Computed values

With PET-OMAD-S (machine-learned potential), we obtain for V3W4 (No. 148) an energy of formation of -0.08 eV/atom. Calculations on W2MoCo3 (No. 25) with AM05 (remark: doubtful: it includes the strain energy of another functional's geometry) yield an energy of formation of 0.13 eV/atom.